When the reaction Mo(acac)3* + H* → Mo(acac)2* + Hacac* on Mo(110) (Hacac: acetylacetone (enol), acac: acetylacetonate) is calculated with optB88-vdW//rev-vdW-DF2 (remark: this method puts whole depositions too far uphill), the ΔrE for separately adsorbed species is 0.39 eV.

When the reaction C5H9O2* → C4H9* + CO2 at a full inhibitor layer of pivalic acid (bound by tBuCOOH → C5H9O2* + ½ H2; 3.8 per nm²) on clean (0001) surface of ruthenium (cell footprint 1.57 nm²) is calculated with optB88-vdW//r2SCAN+rVV10 (remark: r2SCAN+rVV10 missed its lab check on layers' densities and losses; other bonds change too), the reaction energy with products adsorbed is 1.33 eV, the reaction energy after desorption of the gaseous product is 1.23 eV and the energy of desorption of the volatile product is -0.10 eV.